First-principles data

Na3PbCl6 (R-3); r2SCAN+rVV10; average atomic basin volume of sodium from Bader analysis 9.7 Å^3; average atomic basin volume of lead from Bader analysis 20.5 Å^3; average atomic basin volume of chlorine from Bader analysis 35.1 Å^3
sodium zinc orthosilicate (Pna2_1); r2SCAN meta-GGA; average atomic basin volume of sodium from Bader analysis 8.7 Å^3; average atomic basin volume of zinc from Bader analysis 11.1 Å^3; average atomic basin volume of silicon from Bader analysis 2.9 Å^3; average atomic basin volume of oxygen from Bader analysis 17.2 Å^3
C3H7N2O4PS (P2_1/c); r2SCAN+rVV10; average atomic basin volume of carbon from Bader analysis 10.0 Å^3; average atomic basin volume of hydrogen from Bader analysis 3.0 Å^3; average atomic basin volume of phosphorus from Bader analysis 2.9 Å^3; average atomic basin volume of oxygen from Bader analysis 17.6 Å^3; average atomic basin volume of nitrogen from Bader analysis 15.7 Å^3; average atomic basin volume of sulfur from Bader analysis 24.5 Å^3
L21 Co2HfSi; r2SCAN meta-GGA; average atomic basin volume of cobalt from Bader analysis 12.7 Å^3; average atomic basin volume of hafnium from Bader analysis 11.9 Å^3; average atomic basin volume of silicon from Bader analysis 14.6 Å^3
KTlMn2Cl6 (C2/c); r2SCAN+U+rVV10; average atomic basin volume of potassium from Bader analysis 20.1 Å^3; average atomic basin volume of thallium from Bader analysis 32.5 Å^3; average atomic basin volume of manganese from Bader analysis 14.0 Å^3; average atomic basin volume of chlorine from Bader analysis 34.3 Å^3
SrInBi (P3m1); r2SCAN+rVV10; average atomic basin volume of strontium from Bader analysis 22.1 Å^3; average atomic basin volume of indium from Bader analysis 34.9 Å^3; average atomic basin volume of bismuth from Bader analysis 46.2 Å^3
Sc3PtGe3 (C2/m); r2SCAN meta-GGA; average atomic basin volume of scandium from Bader analysis 11.8 Å^3; average atomic basin volume of platinum from Bader analysis 24.1 Å^3; average atomic basin volume of germanium from Bader analysis 23.3 Å^3
Y2Pt4Al3Ge (P-4m2); r2SCAN meta-GGA; average atomic basin volume of yttrium from Bader analysis 15.4 Å^3; average atomic basin volume of platinum from Bader analysis 28.7 Å^3; average atomic basin volume of aluminum from Bader analysis 6.6 Å^3; average atomic basin volume of germanium from Bader analysis 16.2 Å^3
RbSrMnBr5 (C2/c); r2SCAN+U+rVV10; average atomic basin volume of rubidium from Bader analysis 30.4 Å^3; average atomic basin volume of strontium from Bader analysis 19.6 Å^3; average atomic basin volume of manganese from Bader analysis 15.3 Å^3; average atomic basin volume of bromine from Bader analysis 45.1 Å^3
Pd2GeAs (Pmc2_1); r2SCAN meta-GGA; average atomic basin volume of palladium from Bader analysis 16.7 Å^3; average atomic basin volume of germanium from Bader analysis 15.7 Å^3; average atomic basin volume of arsenic from Bader analysis 17.5 Å^3
HfRuSn (P-62m); r2SCAN meta-GGA; average atomic basin volume of hafnium from Bader analysis 14.1 Å^3; average atomic basin volume of ruthenium from Bader analysis 21.2 Å^3; average atomic basin volume of tin from Bader analysis 19.9 Å^3
LaTaRh2Sb2 (Pmn2_1); r2SCAN meta-GGA; average atomic basin volume of lanthanum from Bader analysis 22.2 Å^3; average atomic basin volume of tantalum from Bader analysis 16.1 Å^3; average atomic basin volume of rhodium from Bader analysis 21.6 Å^3; average atomic basin volume of antimony from Bader analysis 27.2 Å^3
HgPt2Se3 (P-3m1); r2SCAN meta-GGA; average atomic basin volume of mercury from Bader analysis 23.6 Å^3; average atomic basin volume of platinum from Bader analysis 19.0 Å^3; average atomic basin volume of selenium from Bader analysis 22.5 Å^3
SrCaCuSe3 (Cmcm); r2SCAN+rVV10; average atomic basin volume of strontium from Bader analysis 19.2 Å^3; average atomic basin volume of calcium from Bader analysis 13.2 Å^3; average atomic basin volume of copper from Bader analysis 14.4 Å^3; average atomic basin volume of selenium from Bader analysis 33.3 Å^3
Ba2LaInS5 (Cmc2_1); r2SCAN+rVV10; average atomic basin volume of barium from Bader analysis 26.3 Å^3; average atomic basin volume of lanthanum from Bader analysis 21.1 Å^3; average atomic basin volume of indium from Bader analysis 18.1 Å^3; average atomic basin volume of sulfur from Bader analysis 31.2 Å^3
Sr2Ag2SeSF2 (P4mm); r2SCAN meta-GGA; average atomic basin volume of silver from Bader analysis 18.9 Å^3; average atomic basin volume of strontium from Bader analysis 17.3 Å^3; average atomic basin volume of selenium from Bader analysis 29.5 Å^3; average atomic basin volume of sulfur from Bader analysis 26.2 Å^3; average atomic basin volume of fluorine from Bader analysis 14.0 Å^3
BaPt2Sn2 (P2_1/m); r2SCAN meta-GGA; average atomic basin volume of barium from Bader analysis 25.3 Å^3; average atomic basin volume of platinum from Bader analysis 26.6 Å^3; average atomic basin volume of tin from Bader analysis 21.4 Å^3
V3W3B4 (Amm2); r2SCAN meta-GGA; average atomic basin volume of vanadium from Bader analysis 9.2 Å^3; average atomic basin volume of tungsten from Bader analysis 13.7 Å^3; average atomic basin volume of boron from Bader analysis 9.3 Å^3
SrCa2V2O8 (R-3); r2SCAN meta-GGA; average atomic basin volume of strontium from Bader analysis 16.8 Å^3; average atomic basin volume of calcium from Bader analysis 11.7 Å^3; average atomic basin volume of vanadium from Bader analysis 7.2 Å^3; average atomic basin volume of oxygen from Bader analysis 14.4 Å^3
MnNbVO6 (Pca2_1); r2SCAN+U; average atomic basin volume of manganese from Bader analysis 9.4 Å^3; average atomic basin volume of niobium from Bader analysis 9.2 Å^3; average atomic basin volume of vanadium from Bader analysis 6.6 Å^3; average atomic basin volume of oxygen from Bader analysis 12.4 Å^3
Ba2Mn2OSe2F2 (I4/mmm); r2SCAN meta-GGA; average atomic basin volume of barium from Bader analysis 24.1 Å^3; average atomic basin volume of manganese from Bader analysis 11.5 Å^3; average atomic basin volume of oxygen from Bader analysis 14.1 Å^3; average atomic basin volume of selenium from Bader analysis 32.0 Å^3; average atomic basin volume of fluorine from Bader analysis 14.7 Å^3
Cs2PbBr3F (Immm); r2SCAN+rVV10; average atomic basin volume of cesium from Bader analysis 40.6 Å^3; average atomic basin volume of lead from Bader analysis 23.4 Å^3; average atomic basin volume of bromine from Bader analysis 43.9 Å^3; average atomic basin volume of fluorine from Bader analysis 20.3 Å^3
C10H18O4Sn2 (P-1); r2SCAN+rVV10; average atomic basin volume of tin from Bader analysis 16.3 Å^3; average atomic basin volume of hydrogen from Bader analysis 7.0 Å^3; average atomic basin volume of carbon from Bader analysis 11.1 Å^3; average atomic basin volume of oxygen from Bader analysis 16.7 Å^3
Ba2RhSn6 (P-3m1); r2SCAN meta-GGA; average atomic basin volume of barium from Bader analysis 27.4 Å^3; average atomic basin volume of rhodium from Bader analysis 22.7 Å^3; average atomic basin volume of tin from Bader analysis 29.7 Å^3
zirconium sulfate (Pnma); r2SCAN meta-GGA; average atomic basin volume of zirconium from Bader analysis 10.0 Å^3; average atomic basin volume of sulfur from Bader analysis 3.3 Å^3; average atomic basin volume of oxygen from Bader analysis 14.1 Å^3
Rb2WAs2O9 (P-1); r2SCAN meta-GGA; average atomic basin volume of rubidium from Bader analysis 27.1 Å^3; average atomic basin volume of tungsten from Bader analysis 9.1 Å^3; average atomic basin volume of arsenic from Bader analysis 7.8 Å^3; average atomic basin volume of oxygen from Bader analysis 16.9 Å^3
Ta2MnAl3 (R-3m); r2SCAN meta-GGA; average atomic basin volume of tantalum from Bader analysis 18.4 Å^3; average atomic basin volume of manganese from Bader analysis 24.6 Å^3; average atomic basin volume of aluminum from Bader analysis 10.0 Å^3
Zr2SiAsSe2 (P-4m2); r2SCAN+rVV10; average atomic basin volume of zirconium from Bader analysis 13.5 Å^3; average atomic basin volume of silicon from Bader analysis 17.2 Å^3; average atomic basin volume of arsenic from Bader analysis 20.3 Å^3; average atomic basin volume of selenium from Bader analysis 24.5 Å^3
Cu9In11Se20 (I-4); r2SCAN+rVV10; average atomic basin volume of copper from Bader analysis 15.6 Å^3; average atomic basin volume of indium from Bader analysis 22.1 Å^3; average atomic basin volume of selenium from Bader analysis 30.8 Å^3
SrYAuSi3 (Fmmm); r2SCAN meta-GGA; average atomic basin volume of strontium from Bader analysis 17.7 Å^3; average atomic basin volume of yttrium from Bader analysis 16.9 Å^3; average atomic basin volume of gold from Bader analysis 28.6 Å^3; average atomic basin volume of silicon from Bader analysis 21.8 Å^3
tetragonal spinel MnV2O4 (I4_1/a); r2SCAN+U; average atomic basin volume of manganese from Bader analysis 11.9 Å^3; average atomic basin volume of vanadium from Bader analysis 8.0 Å^3; average atomic basin volume of oxygen from Bader analysis 12.5 Å^3
Ca3Th2PuP6 (C2/m); r2SCAN+rVV10; average atomic basin volume of calcium from Bader analysis 14.0 Å^3; average atomic basin volume of thorium from Bader analysis 21.9 Å^3; average atomic basin volume of plutonium from Bader analysis 20.3 Å^3; average atomic basin volume of phosphorus from Bader analysis 32.2 Å^3